Simulation summary

the first transition state in the aqueous oxidation of the Si-C bond of Si(OH)2F-CH3 (a cluster model of a low-k organosilicate) by HO2⁻, 3 further explicit waters, etchant at 1 mol/L, multistep oxidation; at this point: Si-O forms by B3LYP-D4/C-PCM -> Si-C distance (bond to the leaving group) 1.858 Å, magnitude of the imaginary frequency 125 cm-1, Si-O distance (forming bond) 2.348 Å, angle between the forming bond and the bond to the leaving group 82 degrees
transition state of the gas-phase reaction Hf(MeCp)2(CH3)2 + cyclo[CH2SiH2CH2SiH2] → Hf(CH2SiH2CH2SiH2(cyclo[CHCHCHCHC(CH3)]))(MeCp)(CH3)2, singlet path; second reactant: a molecular model of a carbosilane ring of two Si; surface modeled: a low-k organosilicate by ωB97X-D3(BJ) (remark: another of the model's groups binds in the highest saddle, which may lie too low) -> Si-C distance (forming bond) 2.42 Å, Si-C Mayer bond order (forming bond) 0.40